{"compound": "Dy2MgTiO6", "space_group": "#14", "system": "window: 600 1400", "method": "PBEsol", "strongest Raman line between 600 and 1400 cm⁻¹ [cm⁻¹]": 690, "scattering efficiency of the strongest Raman line between 600 and 1400 cm⁻¹ [10⁻⁹ per cm and steradian]": 165.5, "scattering efficiency of all the Raman lines between 600 and 1400 cm⁻¹, longitudinal ones aside [10⁻⁹ per cm and steradian]": 166.9, "share of the strongest Raman line between 600 and 1400 cm⁻¹ in the spectrum's area [%]": 24, "highest vibration at Γ, without the longitudinal shift [cm⁻¹]": 690}